Calculated properties

OH- and H-covered AlN(10-10), each outermost Al bearing one OH and each outermost N one H, reaction O-H* + Si2Cl6 → O-Si(SiCl3)Cl2* + HCl (first ligand exchange; SiCl3 = trichlorosilyl), 0.93 nm² surface cell by transition-state theory on RPBE//r2SCAN+rVV10 (remark: r2SCAN+rVV10 missed its lab check on barriers; a barrierless path may exist; a lower path may exist; this method's largest rise lies between other states) => log10(rate/s⁻¹) per free site from the gas at 1 Torr, 100 °C -13.1, log10(rate/s⁻¹) per free site from the gas at 1 Torr, 200 °C -10.5, log10(rate/s⁻¹) per free site from the gas at 1 Torr, 300 °C -8.8, log10(rate/s⁻¹) per free site from the gas at 1 Torr, 400 °C -7.6
CH3OH* → CH3O* + H* on Ir(211) already carrying 12.8 × 10¹⁴ F adatoms/cm², surface cell area 1.09 nm² by harmonic transition-state theory on optB88-vdW//rev-vdW-DF2 (remark: the same calculation in rev-vdW-DF2 missed its lab check on clean surfaces' barriers; the barrier may be far too high, as the path may not begin at the reactant's lowest pose; any barrier to entering the layer is left out) => log10 γ (reaction probability per gas-phase collision with the surface, no blocking by the layer, 300 °C) -5.3